Computed values

formula	system	theory	remark	initial-state O 1s core-level shift (CLS) from the mean O binding energy in the defect-free film [eV]	initial-state O 1s core-level shift (CLS) from the same atom's binding energy in the pristine structure [eV]
low-density amorphous structure of InGaZnO4 at 5.24 grams per cubic centimetre	O atom (bonded to 1 In and 2 Ga; 3.80 Å from the defect) at interstitial H (charge -1; as a hydroxyl; nearest metals Ga at 2.5 Å, Ga at 2.7 Å, In at 2.7 Å, Ga at 3.3 Å and Zn at 3.3 Å)	r2SCAN	not checked against measurements; a learned potential made the glass; metals trap two of the electrons, and in HSE06 such forms are almost never as stable as charge +1; includes a lasting rearrangement of the glass; without the cell's charged background, about 0.2 eV higher per unit of positive charge; with the core hole its sign may differ	-0.14	-0.31
amorphous In-Ga-Zn-O (In:Ga:Zn = 5:1:6)	O atom (bonded to 1 In and 3 Zn; 3.19 Å from the defect) at interstitial H (charge +1; as a hydroxyl; nearest metals Zn at 2.6 Å, Zn at 2.6 Å, In at 2.6 Å, Zn at 2.8 Å and Zn at 2.8 Å)	r2SCAN	not checked against measurements; a learned potential made the glass; includes a lasting rearrangement of the glass; without the cell's charged background, about 0.2 eV higher per unit of positive charge; with the core hole its sign may differ	-0.32	-0.04
amorphous In-Ga-Zn-O (In:Ga:Zn = 5:1:3)	O atom (bonded to 4 In; to 3 In without the defect; 3.77 Å from the defect) at an O vacancy (charge +2; the missing O was bonded to 3 In; nearest metals In at 2.1 Å, In at 2.4 Å, In at 2.5 Å, Ga at 3.1 Å and Zn at 3.5 Å)	r2SCAN	not checked against measurements; a learned potential made the glass; without the cell's charged background, about 0.2 eV higher per unit of positive charge; with the core hole its sign may differ	-0.04	0.50
a-In-Ga-O (cation ratio In:Ga = 1:1)	O atom (bonded to 1 In and 3 Ga; 3.30 Å from the defect) at an O vacancy (charge 0; the missing O was bonded to 3 In and 1 Ga; nearest metals Ga at 1.8 Å, In at 1.8 Å, In at 2.2 Å, In at 2.5 Å and Ga at 3.3 Å)	r2SCAN	not checked against measurements; a learned potential made the glass; with the core hole its sign may differ	0.45	-0.13
a-In-Ga-O (cation ratio In:Ga = 3:1)	O atom (bonded to 2 In and 1 Ga; to 3 In and 1 Ga without the defect; 2.63 Å from the defect) at an O vacancy holding one H (charge -1; as H on metal; the missing O was bonded to 2 In and 2 Ga; nearest metals Ga at 2.0 Å, In at 2.2 Å, In at 2.4 Å, Ga at 2.5 Å and Ga at 3.3 Å)	r2SCAN	not checked against measurements; a learned potential made the glass; it may ionize in a larger cell; metals trap two of the electrons, and in HSE06 such forms are almost never as stable as charge +1; includes a lasting rearrangement of the glass; without the cell's charged background, about 0.2 eV higher per unit of positive charge; with the core hole its sign may differ	-0.07	0.27
a-In-Zn-O (cation ratio In:Zn = 1:3)	O atom (bonded to 2 In and 2 Zn; 2.63 Å from the defect) at an O vacancy (charge +2; the missing O was bonded to 4 In; nearest metals In at 2.2 Å, In at 2.5 Å, In at 2.6 Å, In at 2.6 Å and Zn at 2.9 Å)	r2SCAN	not checked against measurements; a learned potential made the glass; without the cell's charged background, about 0.2 eV higher per unit of positive charge; with the core hole its sign may differ	-0.06	0.55
amorphous In-Ga-Zn-O (In:Ga:Zn = 1:3:2)	O atom (bonded to 1 Ga and 2 Zn; 3.30 Å from the defect) at interstitial H (charge +1; as a hydroxyl; nearest metals Ga at 2.4 Å, In at 2.7 Å, In at 2.7 Å, Ga at 3.0 Å and Zn at 3.3 Å)	r2SCAN	not checked against measurements; a learned potential made the glass; without the cell's charged background, about 0.2 eV higher per unit of positive charge; with the core hole its sign may differ	-0.21	0.10
a-Ga-Zn-O (cation ratio Ga:Zn = 1:5)	O atom (bonded to 4 Zn; 2.88 Å from the defect) at interstitial H (charge +1; as a hydroxyl; nearest metals Zn at 2.3 Å, Zn at 2.4 Å, Zn at 2.5 Å, Zn at 2.7 Å and Zn at 2.7 Å)	r2SCAN	not checked against measurements; a learned potential made the glass; includes a lasting rearrangement of the glass; without the cell's charged background, about 0.2 eV higher per unit of positive charge; with the core hole its sign may differ	0.34	-0.07
amorphous In-Zn oxide (In:Zn = 2:1)	O atom (bonded to 3 In and 1 Zn; 3.73 Å from the defect) at interstitial H (charge +1; as a hydroxyl; nearest metals Zn at 2.7 Å, In at 2.7 Å, In at 2.9 Å, Zn at 3.0 Å and In at 3.2 Å)	r2SCAN	not checked against measurements; a learned potential made the glass; without the cell's charged background, about 0.2 eV higher per unit of positive charge; with the core hole its sign may differ	0.35	-0.36
amorphous Ga-Zn oxide (Ga:Zn = 1:2)	O atom (bonded to 1 Ga and 2 Zn; 3.62 Å from the defect) at an O vacancy (charge +2; the missing O was bonded to 4 Zn; nearest metals Zn at 2.2 Å, Zn at 2.6 Å, Zn at 3.0 Å, Ga at 3.1 Å and Zn at 3.2 Å)	r2SCAN	not checked against measurements; a learned potential made the glass; without the cell's charged background, about 0.2 eV higher per unit of positive charge; with the core hole its sign may differ	-0.80	-0.04
a-In-Zn-O (cation ratio In:Zn = 1:5)	O atom (bonded to 4 Zn; 2.95 Å from the defect) at an O vacancy holding one H (charge +1; as H on metal; the missing O was bonded to 4 Zn; nearest metals Zn at 2.0 Å, Zn at 2.1 Å, Zn at 2.2 Å, Zn at 2.6 Å and Zn at 3.6 Å)	r2SCAN	not checked against measurements; a learned potential made the glass; includes a lasting rearrangement of the glass; without the cell's charged background, about 0.2 eV higher per unit of positive charge; with the core hole its sign may differ	0.28	0.21
amorphous In-Ga-Zn oxide (In:Ga:Zn = 2:2:1)	O atom (bonded to 2 Ga and 1 Zn; 2.48 Å from the defect) at interstitial H (charge -1; as a hydroxyl; nearest metals Ga at 2.3 Å, In at 2.4 Å, In at 2.4 Å, Zn at 2.5 Å and Ga at 2.5 Å)	r2SCAN	not checked against measurements; a learned potential made the glass; it may ionize in a larger cell; metals trap two of the electrons, and in HSE06 such forms are almost never as stable as charge +1; without the cell's charged background, about 0.2 eV higher per unit of positive charge; with the core hole its sign may differ	-0.23	0.05
amorphous In-Ga-Zn-O (In:Ga:Zn = 2:1:1)	O atom (bonded to 2 In and 2 Zn; 2.68 Å from the defect) at an O vacancy (charge 0; the missing O was bonded to 2 In, 1 Ga and 1 Zn; nearest metals Zn at 1.4 Å, In at 2.3 Å, In at 2.4 Å, Ga at 2.4 Å and Zn at 3.5 Å)	r2SCAN	not checked against measurements; a learned potential made the glass; it may ionize in a larger cell; with the core hole its sign may differ	0.19	0.46
amorphous In-Ga-Zn-O (In:Ga:Zn = 4:2:3)	O atom (bonded to 2 In and 2 Zn; 3.40 Å from the defect) at interstitial H (charge +1; as a hydroxyl; nearest metals Zn at 2.3 Å, Zn at 2.6 Å, Zn at 2.7 Å, In at 2.8 Å and In at 2.8 Å)	r2SCAN	not checked against measurements; a learned potential made the glass; without the cell's charged background, about 0.2 eV higher per unit of positive charge; with the core hole its sign may differ	-0.34	0.02
amorphous In-Zn oxide (In:Zn = 5:1)	O atom (bonded to 3 In; to 3 In and 1 Zn without the defect; 3.63 Å from the defect) at an O vacancy holding one H (charge +1; as H on metal; the missing O was bonded to 4 In; nearest metals In at 2.0 Å, In at 2.2 Å, In at 2.8 Å, In at 3.0 Å and In at 3.6 Å)	r2SCAN	not checked against measurements; a learned potential made the glass; without the cell's charged background, about 0.2 eV higher per unit of positive charge; with the core hole its sign may differ	0.35	-0.20
amorphous In-Ga-Zn-O (In:Ga:Zn = 3:1:2)	O atom (neighbours Zn at 1.94 Å (which has 5 O), In at 2.00 Å (5 O), In at 2.08 Å (5 O); 3.76 Å from the defect) at interstitial H (charge -1; as H on metal; nearest metals In at 1.7 Å, Zn at 2.4 Å, Zn at 2.4 Å, Zn at 2.5 Å and In at 2.8 Å)	r2SCAN	not checked against measurements; a learned potential made the glass; usually not the lowest form at this charge; without the cell's charged background, about 0.2 eV higher per unit of positive charge; with the core hole its sign may differ	-0.83	-0.67